Simulation summary

Task: estimate the r2SCAN meta-GGA result for hexagonal Ti₇Ni₃ (space group P6₃mc, #186).
Answer: calculated band gap E_g 0.00 eV

Task: estimate the r2SCAN meta-GGA result for tetragonal CaCo₂B₂ (space group I4/mmm, #139).
Answer: formation energy from the elements -0.35 eV/atom